Calculated properties

Q: What does G0W0@ωB97X-D3(BJ)//ωB97X-D3(BJ) give for gaseous furan?
A: The ionisation energy of occupied level 7, counted from the highest, degenerate levels grouped is 15.5 eV, the ionisation energy of occupied level 8, counted from the highest, degenerate levels grouped is 18.3 eV, the ionisation energy of occupied level 9, counted from the highest, degenerate levels grouped is 19.1 eV and the ionisation energy of occupied level 10, counted from the highest, degenerate levels grouped is 19.8 eV.

Q: What does r2SCAN molecular dynamics give for the recoil ejection of Cl from the surface of pristine Pt(111) after an uptake of 1.2 Cl atoms nm⁻² (3.014 eV Cl recoil perpendicular to and away from the surface, outermost site, 3 Cl–Pt surface bonds, cell area 0.80 nm², 0 K, one run)?
A: The restoring force on Cl at 14.49 fs is 1.61 eV/Å, the restoring force on Cl at 27.71 fs is 1.63 eV/Å, the restoring force on Cl at 47.81 fs is 1.15 eV/Å, the restoring force on Cl at 73.92 fs is 0.51 eV/Å and the restoring force on Cl at 105.18 fs is 0.24 eV/Å.

Q: What does HISS give for interstitial-type In defect near the boundary of non-crystalline HfO₂ on non-crystalline In₃GaZn₂O₈ (0.5 Å into the amorphous HfO2 from interface 1, bonded to 5 O at charge +3, bonded to 5 O + 1 Zn at charge +1, Fermi level at the VBM of amorphous In3GaZn2O8, against tetragonal In) (remark: one site in one model; includes a wider rearrangement of the stack; not converged with the cell's size; a hybrid's energy for a metal is a doubtful reference; not checked against measurements)?
A: The formation energy of the +1 charge state is -0.62 eV.

Q: What does r2SCAN+rVV10 give for NH2 adsorbed on GaN(10-10), with one NH2 on each top Ga and one H on each top N (molecular adsorption, coverage 1.01 nm⁻²)?
A: The Q_Bader(adsorbate), net is -0.10 e, the ΔE_vac on adsorption is -0.15 eV and the absolute net spin population of the adsorbate from Hirshfeld analysis is 0.84 Bohr magnetons.

Task: estimate the RPBE on r2SCAN geometries result for a Ta_Ni center in Ni₃Si (space group Pm3̄m, #221) (rich limits from the elemental reference phases or the onset of spontaneous vacancy formation, neglecting secondary compound phases) (remark: not checked against measurements).
Answer: solution energy of Ta under Ni-rich conditions, relative to bulk Ta 0.88 eV and solution energy of Ta under Si-rich conditions, relative to bulk Ta 0.31 eV

Q: What does LAK on r2SCAN geometries give for an O atom (bonded to 3 Ga at 1.87 to 1.92 Å) in amorphous indium gallium oxide with an atomic In:Ga ratio of 1:5 (non-defective cell, melt-quench realization 3) (remark: such values missed their lab check; a learned potential made the glass)?
A: The C_Q(¹⁷O) is 5.07 MHz.

Task: estimate the harmonic transition-state theory on rev-vdW-DF2 result for the reaction RuCp2* → Ru(Cp)* + (Cp)* on Al-terminated RuAl(100) precovered with 16.1 H per nm² (1.61 nm² cell) (remark: this method missed its lab check on clean surfaces' barriers; any barrier to entering the layer is left out; the saddle is mainly another motion than the bond's breaking; may be too fast, as any rise to the separated fragments isn't counted).
Answer: common logarithm of the reaction probability per surface collision from the gas phase at 300 °C, layer blocking not included -1.4

Task: estimate the r2SCAN molecular dynamics result for the recoil ejection of SiF from the surface of α-cristobalite SiO₂(101) with 4.9 single silanols per nm² after addition of 0.6 HF per nm² (COM kick to SiF along the outward normal, E_recoil = 27.94 eV, 3 Si-O bonds to slab, group's Si at depth 3.13 Å from topmost atom, A_cell = 1.63 nm², T = 0 K, one run).
Answer: potential energy change at 52.11 fs 18.79 eV, potential energy change at 64.11 fs 19.51 eV, potential energy change at 79.04 fs 21.61 eV, potential energy change at 93.93 fs 23.13 eV and potential energy change at 111.93 fs 21.22 eV

Task: estimate the harmonic transition-state theory on optB88-vdW//rev-vdW-DF2 result for the reaction SiCl3CH3* → SiCl2CH3* + Cl* on Mo/Si-terminated tetragonal MoSi2(110) (remark: the same calculation in rev-vdW-DF2 missed its lab check on barriers; the saddle has no imaginary mode on a rigid slab).
Answer: lg(k_fwd/s⁻¹) at 200 °C 7.5, lg(k_fwd/s⁻¹) at 300 °C 8.4, lg(k_fwd/s⁻¹) at 400 °C 9.0, log10 of the reverse rate coefficient in s⁻¹ per surface site at 300 °C, for unit coverages of the reacting species 5.1 and log10 of the fraction of gas-phase collisions with the surface that lead to reaction at 300 °C 0.0

Task: estimate the r2SCAN on HSE06 geometries result for La on Zr's site next to N on O's site in monoclinic ZrO2 (space group P21/c) (charge +1, spin 1/2, on the O site with 3 Zr at a mean 2.09 Å, about C1 symmetry, nucleus: Zr with 7 O at 2.06 to 2.33 Å, 3.22 Å from the atom with the most spin).
Answer: ⁹¹Zr quadrupole coupling constant C_Q -49.1 MHz and spin density integrated over the atom's Voronoi cell 0.007 electrons

Q: What does optB88-vdW//rev-vdW-DF2 give for the reaction CHNH2* → CNH2* + H* on Al-terminated Ni2Al3(10-11) (remark: the same calculation in rev-vdW-DF2 missed its lab check)?
A: The E_a from the adsorbed reactant is 1.52 eV.

Q: What does DFT-r2SCAN give for an O atom (bonded to 2 In and 2 Zn; to 1 In and 3 Zn without the defect; 2.34 Å from the defect) at an O vacancy (charge +2; the missing O was bonded to 2 In and 2 Zn; nearest metals Zn at 2.1 Å, In at 2.2 Å, In at 2.3 Å, Zn at 2.5 Å and Ga at 2.7 Å) in amorphous phase of InGaZnO₄ (3 K/ps quench) (remark: such values missed their lab check; a learned potential made the glass; includes a lasting rearrangement of the glass)?
A: The C_Q(¹⁷O) is 1.87 MHz and the EFG asymmetry parameter η is 0.78.

Q: What does DFT-HSE06 give for a Mgᵢ center in 2H-MoS₂ (space group P6₃/mmc, #194) (each chemical potential set to the energy per atom of the pure element) (remark: a lower state may be missing; not checked against measurements)?
A: The formation energy for E_F in the middle of the band gap is -0.05 eV.

Task: estimate the DFT-r2SCAN result for a S_Si-Ga_Si pair in diamond cubic Si (most favourable atomic arrangement for each defect charge).
Answer: algebraically smallest eigenvalue of P_ij, the elastic dipole tensor, in the 0 charge state (positive if the crystal expands) -1.2 eV, intermediate principal elastic dipole component, charge 0 (sign convention: positive = expansive) 2.1 eV and largest principal value of the elastic dipole tensor in charge state 0 (positive for lattice expansion) 2.1 eV

Q: What does B3LYP-D4/C-PCM give for the second transition state in the aqueous cleavage of the Ti-N bond of TiF3-NH2 (a cluster model of the oxidised surface of a nitride of Ti) by HO2⁻ (keeping its O-O bond) (3 further explicit waters, etchant at 1 mol/L, a path on which the metal first binds the new group; at this point: Ti-N breaks)?
A: The distance between the central Ti and the leaving N is 2.569 Å and the magnitude of the imaginary vibrational frequency is 66 1/cm.

Task: estimate the DFT-r2SCAN result for a Si_B-Be_B pair in cubic BN (most favourable atomic arrangement for each defect charge) (remark: not checked against measurements).
Answer: V_rel (q = 0) 9.1 Å³, (dE_f/dε_∥)_min over orientations, (001) biaxial strain, tension positive, q = 0 -359 meV/%, upper bound over defect orientations of the formation energy change per unit tensile biaxial strain in the (001) plane, defect charge 0 -336 meV/%, minimum ∂E_form/∂ε over orientations, uniaxial tension along [110] with lateral relaxation, charge state 0 -188 meV/% and rate of change of the formation energy with uniaxial-stress tensile strain along [110], q = 0, highest value over orientations -161 meV/%